First-principles data

orthorhombic VW in Cmmm, orthorhombic was studied in HSE06, where its calculated band gap equals 0.00 eV.